First-principles data

DFT-HSE06 run on RbAuS2 (space group P4/mbm) finished: formation energy = -0.60 eV/atom
DFT-PBEsol run on Ca4Mg3CoS8 (space group Fmm2) (remark: doubtful) finished: formation energy = -1.50 eV/atom